{"compound": "trigonal Li2YS2", "space_group": "P-3m1", "method": "r²SCAN+rVV10, for the best-conducting or the mean polarisation", "ħω at interband Im ε = 1 (best-conducting or mean polarization) [eV]": 0.80, "lowest plasmon energy (best-conducting or mean polarization) [eV]": 2.25}
{"compound": "orthorhombic Na2LiAuTe2", "space_group": "Pmc21", "method": "r²SCAN+rVV10", "average volume per atom [Å³ per atom]": 24.9}
{"compound": "orthorhombic ScAlSi", "space_group": "Cmcm", "method": "isotropic Eliashberg theory in PBEsol", "isotropic Eliashberg Tc [K]": 0.0}
{"compound": "Li2SrTiO4", "space_group": "I-42m", "method": "r²SCAN", "ρ_calc [g/cm^3]": 3.68, "formation energy with respect to competing phases [meV atom⁻¹]": -10}